Simulation summary

- Sr2Rh2Zn3 [C2/m]: DFT-r2SCAN bulk modulus 64 GPa
- LaAlWO6 [P312]: DFT-r2SCAN cohesive energy with spin-orbit coupling 6.63 eV/atom
- As2P [C2/m]: r2SCAN+rVV10 shifted to the HSE06 gap refractive index at 589 nm (at 14° from c) 3.59, refractive index at 589 nm (along b) 3.81, refractive index at 589 nm (at 42° from a) 4.15
- InSnTe₂ [R-3m]: r2SCAN+rVV10 elastic constant (C11) 67.6 GPa, elastic constant (C12) 35.5 GPa, elastic constant (C13) 39.4 GPa, elastic constant (C33) 64.2 GPa, elastic constant (C44) 25.3 GPa, elastic constant (C14) 9.1 GPa
- ordered Cs₀.₅Rb₀.₅VCl₄ [R-3]: r2SCAN+U+rVV10 electrons per atom (filled shells, Cl 3p) 5.5, band centre from the valence band top (filled shells, Cl 3p) -2.76 eV
- C₁₆H₂₀O₂S [P-1]: r2SCAN with spin–orbit coupling valence spin splitting 0.00 meV, valence spin splitting coefficient α 0.00 eV Å, conduction spin splitting 0.00 meV, conduction spin splitting coefficient α 0.00 eV Å
- Ca₃Mg₇Ga₄ [C2/m]: DFT-r2SCAN absorption of a small sphere in water (400 to 700 nm) 17 μm²/μm³, absorption of a small sphere in water (700 to 1350 nm) 4.3 μm²/μm³
- CrMnRhSi [F-43m]: DFT-r2SCAN nearest neighbours (Cr–Mn) 2.55 Å, nearest neighbours (Cr–Si) 2.55 Å, nearest neighbours (Mn–Rh) 2.55 Å